Q: What does SOGGA11 give for V$_{6}$GaSb [Pm$\bar{3}$]?
A: The volume is 15.2 Å³ per atom.

Q: What does v2-sregTM give for Hf$_{4}$CuGeC$_{2}$ [P$\bar{6}$m2] (remark: doubtful: the average over energy may be far from the value at the Fermi level itself, and can even change the other way)?
A: The density of states within about 0.2 eV of the Fermi level is 0.476 states/eV per atom.